crystal & space group & system & functional & remark & result & lab value \\
\hline
In$_4$S$_3$Te$_3$ & Cm, no. 8 & 2D slab, 1-layer slab & PBE+D3(BJ) & - & mean distance to the nearest neighbour 2.607 Å; height between the outermost atoms 7.205 Å; lattice constant a 4.016 Å; lattice constant b 7.023 Å & - \\
Cu$_4$SeTe$_3$ & P-6m2, no. 187 & P-on-Te substitution (site 1 of 2), 1/12 substitution & GGA-PBEsol & - & density of states within about 0.4 eV of the Fermi level 0.486 states/eV per atom & - \\
YScN$_2$ & Cm, no. 8 & - & DFT-LDA & - & calculated gap between filled and empty levels 0.000 eV & - \\
marcasite-type FeP$_2$ & Pnnm, no. 58 & (010) facet, film thickness 14.0 Å & GGA-PBEsol & doubtful & calculated band gap 0.00 eV & bulk FeP2 (C18, Pnnm): band gap = 0.4 eV \\
IrPd3 & P21/m & (010) surface, 7.7 Å film & DFT-LDA & doubtful: it includes the strain energy of another functional's geometry & surface energy 2.45 J/m² & - \\
Ge$_2$S$_3$Se & - & Cl-on-S substitution (site 2 of 3) in a sheet, 1/18 substitution & GGA-PBE & - & substitution energy -1.13 eV & - \\
Cd2Zn3S4Se & R3m & (11-20) surface, 4.0 Å film & GGA-PBE & - & electron affinity 3.63 eV & - \\
SrCaC2H4O6Cl2 & Cm & - & MACE-MPA-0 (machine-learned potential) & - & formation energy -1.85 eV per atom & - \\
hexagonal close-packed Ni & - & (10-10) facet, film thickness 10.6 Å & DFT-LDA & - & net magnetic moment 0.63 μB per atom & - \\
Zr$_4$CN$_3$ & Pm-3m, no. 221 & - & DFT-LDA & - & calculated band gap 0.00 eV & - \\
L10 AuCu & P4/mmm & - & GGA-PBEsol & - & density of states within about 0.2 eV of the Fermi level 0.309 states/eV per atom; mean Fermi velocity 10.88 10⁵ m/s & - \\
Si$_3$Ge$_5$ & P-43m, no. 215 & - & GGA-PBE & - & volume 22.5 Å³ per atom & - \\